With DFT-PBE, we obtain for the zincblende SiGe (110) surface (3.9 Å film with H-terminated surfaces) an electron affinity of 2.57 eV. Calculations on the (110) surface of TiNiSi in F-43m (3.9 Å film) with DFT-PBEsol yield an electron affinity of 4.06 eV. With HSE06@PBE, we obtain for a freestanding sheet of In2SeS in R3m (3-layer stack) (remark: doubtful) an electron affinity of 4.83 eV. Calculations on a freestanding sheet of MoSeTe in P63mc (2-layer stack) with PBE+D3(BJ) (remark: doubtful) yield an electron affinity of 4.70 eV. Experimentally, LiNbO3 (R3c) has an electron affinity of 1.5 eV. With DFT-PBEsol, we obtain for the ferroelectric LiNbO3 (11-20) surface in R3c (slab thickness = 10.3 Å) an electron affinity of 3.85 eV. With DFT-PBE, we obtain for the Cu4TiS4 (001) surface in I-42m (slab thickness = 5.3 Å) an electron affinity of 4.29 eV. With DFT-PBE, we obtain for the (001) surface of SrZrO3 in Pnma (8.6 Å film) an electron affinity of 1.88 eV. With PBEsol+D3(BJ), we obtain for a freestanding sheet of InS in P63/mmc (1 monolayer) an electron affinity of 4.59 eV. With DFT (LDA), we obtain for the (11-20) surface of Cu2InScO4 in P-3m1 (4.9 Å film) an electron affinity of 4.13 eV. With PBE+D3(BJ), we obtain for the LiNbO3-type MgSiO3 (11-20) surface (slab thickness = 9.7 Å) an electron affinity of 2.72 eV. With DFT-PBE, we obtain for the MgZnSSe (11-20) surface in P3m1 (slab thickness = 6.1 Å) an electron affinity of 3.38 eV. In the lab, ZrO2 (phase not stated) shows an electron affinity of 2.5 eV. With DFT-PBEsol, we obtain for the monoclinic ZrO2 (001) surface (slab thickness = 10.4 Å) an electron affinity of 3.50 eV.